DFT results

Crystal; Space group; System; Method; Result
cubic Lu3Os4Si13; Pm-3n; Os-189 Mossbauer data; r²SCAN; "osmium nuclear quadrupole coupling e²Qq -2.18 mm/s; principal EFG component V_zz at the Os site -3.06 ×10²¹ V/m²; Os quadrupolar asymmetry parameter η_Q 0.00"
tetragonal B2Nb2Os; P4/mnc; Os-189 Mossbauer data; r²SCAN; "osmium nuclear quadrupole coupling e²Qq -2.63 mm/s; principal EFG component V_zz at the Os site -3.69 ×10²¹ V/m²; Os quadrupolar asymmetry parameter η_Q 0.00"
trigonal AlCoO6Os; P-31c; Os-189 Mossbauer data; r²SCAN; "osmium nuclear quadrupole coupling e²Qq 10.15 mm/s; principal EFG component V_zz at the Os site 14.3 ×10²¹ V/m²; Os quadrupolar asymmetry parameter η_Q 0.00"
rhombohedral Fr3O8Os2; R-3m; Os-189 Mossbauer data; r²SCAN; "osmium nuclear quadrupole coupling e²Qq 7.47 mm/s; principal EFG component V_zz at the Os site 10.5 ×10²¹ V/m²; Os quadrupolar asymmetry parameter η_Q 0.07"
monoclinic LaO6OsSr2; P21/c; Os-189 Mossbauer data; r²SCAN; "osmium nuclear quadrupole coupling e²Qq 1.55 mm/s; principal EFG component V_zz at the Os site 2.17 ×10²¹ V/m²; Os quadrupolar asymmetry parameter η_Q 0.64"
monoclinic RhSbSr4; C2/c; Sb-121 Mossbauer data; r²SCAN; "antimony nuclear quadrupole coupling e²Qq -2.86 mm/s; principal EFG component V_zz at the Sb site 6.52 ×10²¹ V/m²; Sb quadrupolar asymmetry parameter η_Q 0.45"
orthorhombic Cl2Cs2F4Os; Fmmm; Os-189 Mossbauer data; r2SCAN+rVV10; "osmium nuclear quadrupole coupling e²Qq 23.17 mm/s; principal EFG component V_zz at the Os site 32.5 ×10²¹ V/m²; Os quadrupolar asymmetry parameter η_Q 0.00"
marcasite-type OsTe2; -; Os-189 Mossbauer data; r²SCAN; "osmium nuclear quadrupole coupling e²Qq -7.62 mm/s; principal EFG component V_zz at the Os site -10.7 ×10²¹ V/m²; Os quadrupolar asymmetry parameter η_Q 0.65"